Computed values

cobalt disilicide (Fm-3m, No. 225), Pd diffusion via vacancies, from substitutional Pd on the Si sublattice plus an Si vacancy, the most stable pair having Pd on an Co site; PBEsol on r2SCAN geometries (remark: not checked against measurements; a structure wasn't relaxed in its final electronic state; an upper bound; activation energies built on it missed their lab check); migration energy in the (010) plane: 1.81 eV; upper bound on the migration barrier for three-dimensional diffusion: 1.82 eV; E<sub>saddle</sub>,max (solute hops) − E<sub>min</sub> (solute–vacancy pair): 1.81 eV
zirconium(IV) carbide (Fm-3m, No. 225), Os diffusion via vacancies, Zr-site substitutional–vacancy pair, vacancy also on the Zr site; r2SCAN (remark: not checked against measurements; a lower path may be missing; activation energies built on it missed their lab check); E<sub>m</sub> (3D): 5.12 eV; E<sub>saddle</sub>,max (solute hops) − E<sub>min</sub> (solute–vacancy pair): 4.85 eV
AlMo<sub>3</sub> (Pm-3n, No. 223), Ge diffusion via vacancies, from substitutional Ge on the Mo sublattice plus an Mo vacancy, the most stable pair having Ge on an Al site; RPBE on r2SCAN geometries (remark: not checked against measurements; an upper bound; activation energies built on it missed their lab check); E<sub>m</sub> (3D): 2.94 eV; E<sub>saddle</sub>,max (solute hops) − E<sub>min</sub> (solute–vacancy pair): 1.83 eV
3C-gallium monophosphide, Ni diffusing interstitially, path: the lowest for long-range travel, charge 0; DD-r2SCAN (remark: not checked against measurements); diffusion energy barrier: 0.68 eV; migration volume ΔV<sub>m</sub> = ∂E<sub>m</sub>/∂P: -1.2 Å³; strain derivative of the migration barrier for biaxial strain in the (001) plane (tensile positive), minimum over orientations: 3 meV/%; dE_m/dε for in-plane biaxial strain, (001) plane (ε > 0 in tension, max. over orientations): 16 meV/%; smallest signed change in migration barrier per unit tensile strain over all orientations, uniaxial stress along [110]: -10 meV/%; max. dE_m/dε over orientations (uniaxial stress ∥ [110], tensile ε > 0): 26 meV/%